Simulation summary

Within r2SCAN on HSE06 geometries, Al on C's site next to O on C's site in C [Fd-3m] (charge 0, spin 1/2, about Cs symmetry, nucleus: C with 4 C at 1.48 to 1.55 Å, 1.48 Å from the atom with the most spin, mean of 2 alike) (remark: in a test radical the isotropic part was over 25% off the all-electron value) is found to have an isotropic ¹³C hyperfine coupling a of -27.3 MHz and an axial ¹³C hyperfine coupling b (A∥ = a + 2b) of 1.37 MHz.
Au_Si in 3C-SiC (3C polytype, charge +2, spin 1/2, about C3v symmetry, nucleus: C with 4 Si at 1.88 to 1.89 Å, 6.38 Å from the atom with the most spin, mean of 3 alike) was studied in HSE, where its isotropic ¹³C hyperfine coupling a equals 7.21 MHz, its axial ¹³C hyperfine coupling b (A∥ = a + 2b) equals 1.97 MHz, its net spin on the atom (in its Voronoi cell) equals 0.018 electrons, its net s spin on the atom (in its PAW sphere) equals 0.001 electrons and its net p spin on the atom (in its PAW sphere) equals 0.010 electrons.